{"compound": "H2 adsorbed on Ru(0001) precovered with 2.5 chd per nm²", "system": "1.59 nm² cell, chd: 1,3-cyclohexadiene", "method": "rev-vdW-DF2", "remark": "an adsorbed state may be short-lived", "d_min(H–Ru), adsorbate H to surface Ru [angstrom]": 1.71, "d(H–H) in the adsorbate [angstrom]": 0.95}